Calculated properties

[r2SCAN] VNi (P2/m) (remark: doubtful: the result may have an error that comes from the set-up or the analysis): average distance from the Ni site to its first coordination shell = 2.592 Å